1. Sc2SbI2 [P-3m1]: r2SCAN mean atomic volume 31.6 A^3/atom
2. cubic LiVRuGe [#216]: HSE06 theoretical E$_{g}$^dir 1.44 eV
3. Au4Cd3Zn [Pmma]: r2SCAN, from the Fermi surface average plasma frequency ω$_{p}$ 8.02 eV
4. AuAlTe2 [I-42d], (100) surface: r2SCAN+rVV10 γ$_{surf}$ 0.35 J/m²
5. orthorhombic CuGaWMo$_{2}$O$_{8}$ [#36]: r2SCAN shear modulus G 84 GPa, Young's modulus 223 GPa
6. trigonal In$_{3}$O [#164]: r2SCAN with the coupling to phonons linear specific heat coefficient γ$_{el}$ (r2SCAN, incl. any SOC correction) 4.51 mJ/(mol K²)
7. orthorhombic HfWRe$_{2}$N$_{6}$(211) surface [#38]: r2SCAN γ$_{surf}$ 2.44 J/m²
8. orthorhombic CaTaSi$_{4}$C$_{2}$N$_{5}$ [#36]: r2SCAN bulk modulus K 215 GPa
9. cubic Zn$_{7}$BeTe$_{8}$(110) surface [#216]: r2SCAN+rVV10 γ$_{surf}$ 0.45 J/m²
10. Bi2O3 [Pccn]: r2SCAN effective mass of electrons 0.51 m_0
11. cubic K$_{6}$MgCl$_{8}$ [#225]: a fit to the RPA's screening (on r2SCAN's bands) inverse screening length 1.25 Å⁻¹
12. orthorhombic CuAsTe$_{2}$ [#62], temperature: 600, bands: hse06, carriers: holes, doping: 19: r2SCAN's bands fitted to HSE06's (with spin-orbit coupling) E$_{g}$ of the adopted band structure in HSE06 with spin-orbit interaction 0.55 eV